1. In₄SeS₃ (space group Cm), +1% biaxial strain in (100), no Poisson relaxation: DFT (LDA) total energy per atom referenced to zero strain 1.656 meV per atom, ⟨σ∥⟩ (tension positive) 0.995 GPa
2. 2H-SiC, +1% strain along [112̄0], no Poisson relaxation: DFT-PBEsol total energy per atom referenced to zero strain 1.526 meV per atom, uniaxial stress (+ tensile, − compressive) 4.908 GPa
3. Pb₄CdSTe₄ (space group R3̄m), uniaxial strain ε = +3% along [11̄00]: DFT-PBEsol total energy per atom referenced to zero strain 3.855 meV per atom, uniaxial stress (+ tensile, − compressive) 1.330 GPa
4. W₈NbMo (space group P1̄), (001) in-plane biaxial strain of -4.5%: PET-OMAD-S (machine-learned potential) total energy per atom referenced to zero strain 95.87 meV per atom, ⟨σ∥⟩ (tension positive) -23.07 GPa
5. GaAlSb₂ (space group P3m1), uniaxial strain ε = -1% along [0001]: WC total energy per atom referenced to zero strain 0.925 meV per atom, uniaxial stress (+ tensile, − compressive) -1.010 GPa
6. Heusler NbRu₂Al, uniaxial strain ε = +1% along [111]: SevenNet-0 (machine-learned potential) total energy per atom referenced to zero strain 0.031 meV per atom, uniaxial stress (+ tensile, − compressive) 0.302 GPa
7. wurtzite GaN (space group P6₃mc), sheared by +3% between the [0001] and [11̄00] axes: PET-OMat-S (machine-learned potential) total energy per atom referenced to zero strain 3.342 meV per atom, tangential stress 2.971 GPa
8. hexagonal Mg₃BN₃, +3% strain along [11̄00], no Poisson relaxation: DFT (r2SCAN) total energy per atom referenced to zero strain 5.593 meV per atom, uniaxial stress (+ tensile, − compressive) 4.756 GPa